| formula | symmetry | case | functional | remark | electron band mass [m₀] |
|---|---|---|---|---|---|
| CaCdPH | P63mc | - | GGA-PBEsol | - | 0.44 |
| C14H14Cl2N2OZn | P-1 | at 2 GPa | r2SCAN+D3(BJ) | doubtful | 7.12 |
| selenium(IV) oxide | P212121 | at 3 GPa | r2SCAN+D3(BJ) | - | 0.75 |
| Ba2La2O5 | P4/mmm | - | GGA-PBEsol | - | 0.41 |
| CaF2 | Fm-3m | - | HSE03 | - | 0.55 |
| Rb2SiAsP | Ima2 | - | PBEsol+D3 | - | 0.57 |
| C3H5N3O8 | Cmc21 | -1.5% biaxial strain in the (001) plane | rVV10 | doubtful | 6.18 |
| C18H12 | C2/c | at 0.5 GPa | HSE06+D3 | - | 1.18 |
| YGaO3 | P4mm | - | MS2 | - | 0.32 |
| defect chalcopyrite mercury selenogallate | I-4 | uniaxial [001] strain of +3%, laterally clamped | AM05 | - | 0.11 |
| Cs2PdCdBr6 | I4/mmm | - | GGA-PBEsol | - | 0.34 |
| C3H6Cl6Si3 | P-1 | - | r2SCAN+D3(BJ) | doubtful | 2.78 |